Calculated properties

Ir5Rh4 [Immm], (010) surface, 8.1 Å film / LDA / density of states within about 0.2 eV of the Fermi energy: 1.406 states/eV per atom